1. one fluorine atom introduced into the amorphous W₄N structure, averaged over structural models: r2SCAN meta-GGA (remark: not checked against measurements; an unconverged hop may be higher; a cell of the glass isn't fully settled; the settled glass's own saddles weren't calculated, which makes the barrier unsure; a learned potential made the glass) ZPE correction to the permeation activation energy, relative to gaseous F₂ 0.02 eV